ωB97M-V//ωB97X-D3(BJ) predicts that the gas-phase dissociation GaMe2(nBu)⁺ → GaMe(nBu)⁺ + CH3 (remark: not checked against measurements) has a 0 K dissociation energy of 0.81 eV.
ωB97M-V//ωB97X-D3(BJ) predicts that the breakup of the free negative ion MoCl3Br⁻ into MoCl2Br and Cl⁻ fragments (remark: not checked against measurements) has a 0 K dissociation energy of 2.69 eV.
ωB97M-V//ωB97X-D3(BJ) predicts that the gas-phase dissociation GeCl4(NMe3)⁺ (in loosely held pieces) → GeCl3(NMe3) + Cl⁺ (remark: not checked against measurements) has a 0 K dissociation energy of 8.59 eV.
ωB97M-V//ωB97X-D3(BJ) gives the gas-phase dissociation TiCl(NMe2)⁻ → Ti(NMe2)⁻ + Cl (remark: not checked against measurements; a ground state's spin is unsure) a 0 K dissociation energy of 5.16 eV.
ωB97M-V//ωB97X-D3(BJ) predicts that the gas-phase dissociation PdH(acac)⁺ (rearranged) → PdH + acac⁺ (rearranged) (acac: acetylacetonato) (remark: not checked against measurements) has a 0 K dissociation energy of 4.23 eV.
ωB97M-V//ωB97X-D3(BJ) gives the gas-phase dissociation In(NMe3)⁺ → In + NMe3⁺ (remark: not checked against measurements) a 0 K dissociation energy of 3.33 eV.
ωB97M-V//ωB97X-D3(BJ) predicts that the gas-phase dissociation AsClBr⁻ → AsCl⁻ + Br (remark: not checked against measurements; a ground state's spin is unsure) has a 0 K dissociation energy of 3.07 eV.
ωB97M-V//ωB97X-D3(BJ) predicts that the gas-phase dissociation SiMe4⁺ → SiMe3⁺ + CH3 (remark: not checked against measurements) has a 0 K dissociation energy of 0.75 eV.
ωB97M-V//ωB97X-D3(BJ) predicts that the gas-phase dissociation Ru(Me-amd)2⁻ → Ru(Me-amd) + Me-amd⁻ (Me-amd: N,N'-dimethylacetamidinato) (remark: not checked against measurements; the double hybrid and the other functionals disagree; a ground state's spin is unsure; more diffuse functions might bind the anion more) has a 0 K dissociation energy of 2.93 eV.
ωB97M-V//ωB97X-D3(BJ) gives the gas-phase dissociation VO(OiPr)2⁺ → V(OiPr)2 + O⁺ (remark: not checked against measurements) a 0 K dissociation energy of 11.61 eV.
ωB97M-V//ωB97X-D3(BJ) predicts that the reaction NbO2F⁺(g) → NbO2⁺(g) + F(g) (remark: not checked against measurements) has a 0 K dissociation energy of 3.16 eV.
ωB97M-V//ωB97X-D3(BJ) predicts that the dissociation of gaseous GeCl2Br2⁺ into GeClBr2 and Cl⁺ (remark: not checked against measurements) has a 0 K dissociation energy of 6.16 eV.
ωB97M-V//ωB97X-D3(BJ) predicts that the gas-phase dissociation RuHCl2⁻ → RuHCl⁻ + Cl (remark: not checked against measurements) has a 0 K dissociation energy of 4.15 eV.
ωB97M-V//ωB97X-D3(BJ) predicts that the gas-phase dissociation acac⁺ (rearranged) → CH3C(O)CHCO + CH3⁺ (parent molecule: the neutral radical of the acetylacetonato ligand) (remark: not checked against measurements) has a 0 K dissociation energy of 2.67 eV.
ωB97M-V//ωB97X-D3(BJ) gives the breakup of the free negative ion InCl2⁻ into InCl and Cl⁻ fragments (remark: not checked against measurements) a 0 K dissociation energy of 1.59 eV.
ωB97M-V//ωB97X-D3(BJ) predicts that the SnF2(OH) + OH⁺ product channel in the gas-phase dissociation of SnF2(OH)2⁺ (remark: not checked against measurements) has a 0 K dissociation energy of 5.01 eV.